Computed values

| formula | space group | system | method | mean atomic volume [Å3/atom] |
|---|---|---|---|---|
| Cd2Zn3Se3Te2 | R3m | at 1.5 GPa | PET-OMAD-S (machine-learned potential) | 26 |